Computed values

Calculations on MoReTe₄ (space group Cm) (uniaxial strain ∥ [010]: -1.5%) with r2SCAN+rVV10 yield an average DOS within approximately ±0.2 eV of the Fermi level of 0.375 states/eV per atom.

With PBE+D3(BJ), we obtain for BiVS₄ (space group P6̄m2) an average DOS within approximately ±0.2 eV of the Fermi level of 0.669 states/eV per atom, a spin polarization near E_F of -20.70 % and a maximum local spin moment of 0.845 μ_B.

With r2SCAN+rVV10, we obtain for an isolated sheet of ReSSe (in the WSSe lattice) an average DOS within approximately ±0.2 eV of the Fermi level of 1.284 states/eV per atom.

With DFT (PBEsol), we obtain for Zr₆TiTe₂ (space group P6̄2m) an average DOS within approximately ±0.2 eV of the Fermi level of 0.772 states/eV per atom.